| Formula | System | Theory | Remark | Result |
|---|---|---|---|---|
| the gas-phase protolysis PtF6 + HCOOH → Pt(HCOO)F5 + HF | - | transition-state theory with Eckart tunneling on r²SCAN-D4//ωB97X-D3(BJ) | the same calculation in ωB97M-V missed its lab check on rates; overstated, as the saddle lies below the reactants; strong spin-orbit coupling is left out | log10 of the bimolecular rate constant in cm³/(molecule·s) at 100 °C (high-pressure limit) -19.8; log10 of the bimolecular rate constant in cm³/(molecule·s) at 200 °C (high-pressure limit) -18.2; log10 of the bimolecular rate constant in cm³/(molecule·s) at 300 °C (high-pressure limit) -17.1; log10 of the bimolecular rate constant in cm³/(molecule·s) at 400 °C (high-pressure limit) -16.3 |
| C-type scandia | Mg substitutional on Sc (MgSc), on the Sc site with 6 O neighbours at a mean 2.12 Å, net spin 1 μB at charge 0 and 0 μB at charge -1, in a metastable form at charge -1 | DD-r²SCAN | the same atoms are lower as another defect | (0/1-) thermodynamic transition level above the valence band edge 1.35 eV; (0/1-) thermodynamic transition level below the conduction band edge 5.36 eV |
| HCl adsorbed on Al-terminated Al3Ta(110) precovered with 9.3 C per nm² | 1.4 nm² cell | rev-vdW-DF2 | the surface itself rearranges; an adsorbed state may be short-lived; the layer has a lower arrangement that the search missed; the search may have missed a lower arrangement of the layer; may include a further rebuilding of the surface | work-function difference between the surface with and without the adsorbate 0.23 eV; largest harmonic frequency of the adsorbed species 1955 cm⁻¹ |
| ferroelectric Pca2_1 Hf0.5Zr0.5O2(001) film sandwiched between Ti-terminated TiN(111) electrodes under short-circuit conditions | 8 cation planes thick, ordered alloy, rock-salt TiN strained to fit the film, single domain, polarization counted from cubic fluorite, with Al in place of all the outermost cations and 1/2 O removed for each outermost cation at its top interface, polarized toward the top interface | PBEsol with a finer k-mesh on r²SCAN+rVV10 geometries | the same calculation in HSE06 missed its lab check; an interface reacted | electron barrier height for polarization directed away from the interface 0.72 eV; electron Schottky barrier height with polarization pointing toward the interface 0.47 eV; hole SBH at the interface on the tail side of the polarization vector 3.30 eV; Φ_p (P pointing toward the interface) 3.56 eV |